DFT results

Within r2SCAN, La3Co4Al4 [I-43m] is found to have an avg. Bader charge (La) of 1.23 e, an avg. Bader charge (Co) of -1.59 e and an avg. Bader charge (Al) of 0.67 e.
Within r2SCAN, PdAu15 [P-6m2] is found to have an avg. Bader charge (Pd) of 0.07 e and an avg. Bader charge (Au) of 0.00 e.
ScPdAu [Cmcm] was studied in r2SCAN, where its avg. Bader charge (Sc) equals 1.70 e, its avg. Bader charge (Pd) equals -0.54 e and its avg. Bader charge (Au) equals -1.16 e.
Within r2SCAN+rVV10, Rb4AuOBr [I4mm] is found to have an avg. Bader charge (Rb) of 0.79 e, an avg. Bader charge (Au) of -0.82 e, an avg. Bader charge (O) of -1.49 e and an avg. Bader charge (Br) of -0.85 e.
Within r2SCAN, BiPdTeO6 [P-31c] is found to have an avg. Bader charge (Bi) of 2.13 e, an avg. Bader charge (Pd) of 1.32 e, an avg. Bader charge (Te) of 3.37 e and an avg. Bader charge (O) of -1.14 e.
C12H12AgN5O5S [P-1] was studied in r2SCAN+rVV10, where its avg. Bader charge (Ag) equals 0.67 e, its avg. Bader charge (C) equals 0.24 e, its avg. Bader charge (O) equals -0.85 e, its avg. Bader charge (N) equals -0.62 e, its avg. Bader charge (H) equals 0.28 e and its avg. Bader charge (S) equals 0.39 e.
Within r2SCAN, InMo2O7F [P2/c] is found to have an avg. Bader charge (In) of 2.18 e, an avg. Bader charge (Mo) of 2.82 e, an avg. Bader charge (O) of -1.01 e and an avg. Bader charge (F) of -0.76 e.
Zr2FePdSb2 [I-42d] was studied in r2SCAN, where its avg. Bader charge (Zr) equals 1.53 e, its avg. Bader charge (Fe) equals -0.79 e, its avg. Bader charge (Pd) equals -1.18 e and its avg. Bader charge (Sb) equals -0.55 e.
Ni6B2As [Immm] was studied in r2SCAN, where its avg. Bader charge (Ni) equals 0.11 e, its avg. Bader charge (B) equals -0.22 e and its avg. Bader charge (As) equals -0.22 e.
Within r2SCAN, Hf3CoGa3Ge2 [P-62m] is found to have an avg. Bader charge (Hf) of 1.45 e, an avg. Bader charge (Co) of -0.92 e, an avg. Bader charge (Ga) of -0.14 e and an avg. Bader charge (Ge) of -1.51 e.
Within r2SCAN+rVV10, KYMgSe3 [Cmcm] is found to have an avg. Bader charge (K) of 0.83 e, an avg. Bader charge (Y) of 1.97 e, an avg. Bader charge (Mg) of 1.63 e and an avg. Bader charge (Se) of -1.48 e.
Mg2In2SeS4 [P-3m1] was studied in r2SCAN+rVV10, where its avg. Bader charge (Mg) equals 1.70 e, its avg. Bader charge (In) equals 1.31 e, its avg. Bader charge (Se) equals -1.62 e and its avg. Bader charge (S) equals -1.10 e.
Sc4AuZnC2 [P-6m2] was studied in r2SCAN, where its avg. Bader charge (Sc) equals 1.65 e, its avg. Bader charge (Au) equals -1.17 e, its avg. Bader charge (Zn) equals -1.00 e and its avg. Bader charge (C) equals -2.22 e.
Within r2SCAN+rVV10, C10H12O3 [P-1] is found to have an avg. Bader charge (C) of 0.25 e, an avg. Bader charge (H) of 0.09 e and an avg. Bader charge (O) of -1.22 e.
Zr6In2N [Fm-3m] was studied in r2SCAN, where its avg. Bader charge (Zr) equals 0.85 e, its avg. Bader charge (In) equals -1.54 e and its avg. Bader charge (N) equals -2.01 e.
Within r2SCAN, Y3Ru2Zn4 [C2/m] is found to have an avg. Bader charge (Y) of 1.61 e, an avg. Bader charge (Ru) of -1.31 e and an avg. Bader charge (Zn) of -0.56 e.
Within r2SCAN+rVV10, K4VP2S9 [Pna21] is found to have an avg. Bader charge (K) of 0.84 e, an avg. Bader charge (V) of 1.60 e, an avg. Bader charge (P) of 1.69 e and an avg. Bader charge (S) of -0.93 e.
In3NpCl6 [P21/c] was studied in r2SCAN+U, where its avg. Bader charge (In) equals 0.81 e, its avg. Bader charge (Np) equals 2.10 e and its avg. Bader charge (Cl) equals -0.76 e.
Within r2SCAN, Au5Zn2 [C2/c] is found to have an avg. Bader charge (Au) of -0.27 e and an avg. Bader charge (Zn) of 0.68 e.
Within r2SCAN, TiPd4Sn [C2/m] is found to have an avg. Bader charge (Ti) of 1.55 e, an avg. Bader charge (Pd) of -0.52 e and an avg. Bader charge (Sn) of 0.53 e.
Within r2SCAN, Ag2HgNpO6 [P-1] is found to have an avg. Bader charge (Ag) of 0.91 e, an avg. Bader charge (Hg) of 1.01 e, an avg. Bader charge (Np) of 2.90 e and an avg. Bader charge (O) of -0.95 e.
Within r2SCAN, LaY2Pt4 [Immm] is found to have an avg. Bader charge (La) of 1.71 e, an avg. Bader charge (Y) of 1.77 e and an avg. Bader charge (Pt) of -1.31 e.
Ca4H5Si3B5O20 [P1] was studied in r2SCAN, where its avg. Bader charge (Ca) equals 1.65 e, its avg. Bader charge (H) equals 0.60 e, its avg. Bader charge (Si) equals 3.32 e, its avg. Bader charge (B) equals 2.43 e and its avg. Bader charge (O) equals -1.59 e.
Cr5Os [P4/mmm] was studied in r2SCAN, where its avg. Bader charge (Cr) equals 0.22 e and its avg. Bader charge (Os) equals -1.08 e.
Within r2SCAN, Zr2IrAs [P21/m] is found to have an avg. Bader charge (Zr) of 1.68 e, an avg. Bader charge (Ir) of -2.06 e and an avg. Bader charge (As) of -1.30 e.
HfV2Ni9 [P4/mmm] was studied in r2SCAN, where its avg. Bader charge (Hf) equals 1.59 e, its avg. Bader charge (V) equals 1.14 e and its avg. Bader charge (Ni) equals -0.43 e.
Y2Pd2O5 [P42/m] was studied in r2SCAN, where its avg. Bader charge (Y) equals 2.23 e, its avg. Bader charge (Pd) equals 0.78 e and its avg. Bader charge (O) equals -1.20 e.
Ti3MnGa2C2 [P3m1] was studied in r2SCAN, where its avg. Bader charge (Ti) equals 1.50 e, its avg. Bader charge (Mn) equals 0.85 e, its avg. Bader charge (Ga) equals -0.79 e and its avg. Bader charge (C) equals -1.87 e.
Within r2SCAN, Hf7Sb2As2 [Imm2] is found to have an avg. Bader charge (Hf) of 1.00 e, an avg. Bader charge (Sb) of -1.62 e and an avg. Bader charge (As) of -1.89 e.
Within r2SCAN+U+rVV10, SrCdMn2Cl8 [P2/m] is found to have an avg. Bader charge (Sr) of 1.62 e, an avg. Bader charge (Cd) of 1.24 e, an avg. Bader charge (Mn) of 1.48 e and an avg. Bader charge (Cl) of -0.73 e.
Within r2SCAN+rVV10, Tl2UCl5F [Cm] is found to have an avg. Bader charge (Tl) of 0.79 e, an avg. Bader charge (U) of 2.45 e, an avg. Bader charge (Cl) of -0.67 e and an avg. Bader charge (F) of -0.71 e.
MgTiIrGa [F-43m] was studied in r2SCAN, where its avg. Bader charge (Mg) equals 1.61 e, its avg. Bader charge (Ti) equals 1.38 e, its avg. Bader charge (Ir) equals -2.40 e and its avg. Bader charge (Ga) equals -0.59 e.